First-principles data

Calculations on interstitial H near the interface of GeO2 on Ge(001) (4.2 Å into the Ge from interface 1, bonded to 2 Ge at charge +1, bonded to 1 Ge at charge -1) with TASK (remark: one site in one model; its rebonding leaves an atom further out short of a bond; the same calculation in HSE06 missed its lab check) yield a trap energy E_T − E_V for the +1/-1 transition, referenced to the Ge valence band of 0.28 eV.